trigonal Ce₂Cl₂Ge [P3̄m1]
functional: PBEsol+SOC
net magnetic moment μ: 0.35 μ_B/atom